Simulation summary

Q: What does r²SCAN give for t-phase HfO₂ (space group P42/nmc) with 6.25 cation% Al and 6.25 cation% Ta (clamped to the polar phase's (001) plane at -2% biaxial strain, in its own lowest orientation, one quasi-random Hf28Al2Ta2O64 cell) (remark: not checked against measurements; the tetragonal cell is distorted, and is tetragonal only on average)?
A: The mean optical permittivity is 4.62.

Task: estimate the binary-encounter-Bethe (BEB) theory on Hartree-Fock orbitals with an ωB97M-V threshold result for gaseous Ta(vinyl)F4 (name: tetrafluoro(vinyl)tantalum) (remark: not checked against measurements; Hartree-Fock's electronic state may differ from DFT's).
Answer: electron-impact ionization rate coefficient (Maxwellian electrons, kT = 2 eV) 8.6e-17 m³/s, electron-impact ionization rate coefficient (Maxwellian electrons, kT = 3 eV) 8.9e-16 m³/s, electron-impact ionization rate coefficient (Maxwellian electrons, kT = 5 eV) 7.6e-15 m³/s and electron-impact ionization rate coefficient (Maxwellian electrons, kT = 10 eV) 5.2e-14 m³/s

Q: What does rev-vdW-DF2 give for the reaction CH3CH(CH3)NCHC* → CH3C(CH3)NCHC* + H* on Si-terminated CoSi2(111) (remark: this method missed its lab check)?
A: The activation barrier from the adsorbed reactant is 1.24 eV.

Task: estimate the r²SCAN result for W at the (530)[001] Σ17 symmetric tilt GB in bcc Mo (substituting on the most open Mo site, one solute atom per 0.87 nm²) (remark: this method missed its lab check).
Answer: segregation energy from a substitutional site in bulk Mo (negative if bound) 0.12 eV